According to r²SCAN+rVV10 shifted to the HSE06 gap, NiGeSe3 (C2/m) has a refractive index extrapolated to infinite wavelength of 3.02, an optical dielectric constant of 9.13, an index of refraction at 589 nm of 3.95, a zero-frequency electronic birefringence Δn(0) of 0.249, a refractive-index anisotropy at 589 nm of 0.591 and a photon energy at which the direct absorption coefficient reaches 1 μm⁻¹ of 1.87 eV.

At the r²SCAN shifted to the HSE06 gap level, lanthanum lutetium sulfide (LaLuS₃) (Cmcm, orthorhombic) shows a refractive index extrapolated to infinite wavelength of 2.54, an optical dielectric constant of 6.43, an index of refraction at 589 nm of 2.71, a zero-frequency electronic birefringence Δn(0) of 0.065, a refractive-index anisotropy at 589 nm of 0.086 and a photon energy at which the direct absorption coefficient reaches 1 μm⁻¹ of 2.67 eV.

At the r²SCAN shifted to the HSE06 gap level, KZnBr₃·2H₂O (P2₁/c, monoclinic) shows a refractive index extrapolated to infinite wavelength of 1.67, an optical dielectric constant of 2.79, an index of refraction at 589 nm of 1.70, a zero-frequency electronic birefringence Δn(0) of 0.047, a refractive-index anisotropy at 589 nm of 0.053 and a reciprocal dispersive power of 37.

According to r²SCAN+U shifted to the HSE06 gap, K1 Ni3 O11 P3 (P2₁/c, monoclinic) has a refractive index extrapolated to infinite wavelength of 1.71, an optical dielectric constant of 2.92, an index of refraction at 589 nm of 1.73, a zero-frequency electronic birefringence Δn(0) of 0.029, a refractive-index anisotropy at 589 nm of 0.031 and a reciprocal dispersive power of 60.

At the r²SCAN+rVV10 shifted to the HSE06 gap level, Cl3 O2 Rb7 (I4/mmm, tetragonal) shows a refractive index extrapolated to infinite wavelength of 1.60, an optical dielectric constant of 2.56, an index of refraction at 589 nm of 1.65, a zero-frequency electronic birefringence Δn(0) of 0.031, a refractive-index anisotropy at 589 nm of 0.158 and a photon energy at which the direct absorption coefficient reaches 1 μm⁻¹ of 2.03 eV.

According to r²SCAN+rVV10 shifted to the HSE06 gap, C11H8AgN3O3S (P-1) has a refractive index extrapolated to infinite wavelength of 1.81, an optical dielectric constant of 3.28, an index of refraction at 589 nm of 1.86, a zero-frequency electronic birefringence Δn(0) of 0.352, a refractive-index anisotropy at 589 nm of 0.389 and a reciprocal dispersive power of 26.

According to r²SCAN shifted to the HSE06 gap, barium magnesium iridium oxide (Ba₃MgIrO₆) (R3̄c, rhombohedral) has a refractive index extrapolated to infinite wavelength of 2.32, an optical dielectric constant of 5.40, a zero-frequency electronic birefringence Δn(0) of 0.471, a refractive-index anisotropy at 589 nm of 1.618, a photon energy at which the direct absorption coefficient reaches 1 μm⁻¹ of 1.59 eV and a theoretical offset of the absorption onset above the band gap of 0.13 eV.

At the r²SCAN+rVV10 shifted to the HSE06 gap level, barium silver copper selenide (BaAgCuSe₂) (Cmme, orthorhombic) shows a refractive index extrapolated to infinite wavelength of 2.68, an optical dielectric constant of 7.16, an index of refraction at 589 nm of 2.99, a zero-frequency electronic birefringence Δn(0) of 0.225, a refractive-index anisotropy at 589 nm of 0.443 and a photon energy at which the direct absorption coefficient reaches 1 μm⁻¹ of 2.30 eV.